First-principles data

a-InGaZnO (In:Ga:Zn = 1:3:6), Zn atom (bonded to 4 O; 3.80 Å from the defect) at an O vacancy holding two H (charge +2; as one H on metal and a hydroxyl; the missing O was bonded to 1 In, 1 Ga and 2 Zn; nearest metals Ga at 1.9 Å, Zn at 2.0 Å, Zn at 2.2 Å, In at 3.1 Å and Ga at 3.5 Å); DFT (r2SCAN) (remark: not checked against measurements; a learned potential made the glass; without the cell's charged background, about 0.2 eV higher per unit of positive charge; with the core hole its sign may differ); initial-state Zn 1s core-level binding energy shift relative to the Zn average in the defect-free film 0.18 eV; initial-state zinc 1s core-electron binding energy minus that of the same atom without the defect 0.04 eV